a-InGaZnO4 (cooling rate 3 K/ps), Ga atom (bonded to 4 O; 2.86 Å from the defect) at interstitial H (charge -1; as a hydroxyl; nearest metals Ga at 2.3 Å, Ga at 2.5 Å, In at 2.7 Å, In at 2.9 Å and Ga at 2.9 Å) by HSE06 on r2SCAN geometries (remark: such values missed their lab check; a learned potential made the glass; it may ionize in a larger cell; metals trap two of the electrons, and in HSE06 such forms are almost never as stable as charge +1; includes a lasting rearrangement of the glass) -> ⁷¹Ga quadrupole coupling C_Q (eQV_zz/h) 22.4 MHz